{"compound": "wurtzite-structure GaN containing 4.17 at.% lithium and 4.17 at.% tantalum relative to total cations", "system": "zero stress, single Ga44Li2Ta2N48 SQS, monodomain state", "method": "DFT-HSE06", "remark": "not checked against measurements", "piezoelectric coefficient e33 [C m⁻²]": 0.84, "piezoelectric coefficient e31 [C m⁻²]": -0.39, "piezoelectric coefficient e15 [C m⁻²]": -0.26, "effective thin-film piezoelectric coefficient e31,f [C m⁻²]": -0.61}
{"compound": "wurtzite ZnO containing 4.17 at.% manganese relative to total cations", "system": "zero stress, single Zn46Mn2O48 SQS, monodomain state", "method": "DFT-r2SCAN", "remark": "not checked against measurements; the gap is narrow, which makes responses unsure", "piezoelectric coefficient e33 [C m⁻²]": 1.27, "piezoelectric coefficient e31 [C m⁻²]": -0.64, "piezoelectric coefficient e15 [C m⁻²]": -0.50, "effective thin-film piezoelectric coefficient e31,f [C m⁻²]": -1.30}